Computed values

Formula	Space group	Theory	Remark	Mixing energy relative to VIrRhCo and TaIrRhCo in the Pmmm structure [meV atom⁻¹]
triclinic Co3Rh3Ir3V2Ta	P-1, #2	optB86b-vdW	doubtful: it includes the strain energy of another functional's geometry	13.22